{"compound": "initially bare Al(100), then modified (added F: 0.8 per nm²)", "system": "recoil ejection of Al from the surface, kick along the outward normal to the Al atom, which has 8 Al-Al and 1 Al-F bonds to the surface and lies 1.16 Å below the highest atom, 1.27 nm² cell at 0 K, one trajectory after a recoil of 4.996 eV", "method": "r2SCAN molecular dynamics", "E_kin,⊥ of the Al atom at 81.45 fs [eV]": 1.19, "E_kin,⊥ of the Al atom at 102.83 fs [eV]": 0.75, "E_kin,⊥ of the Al atom at 125.72 fs [eV]": 0.57}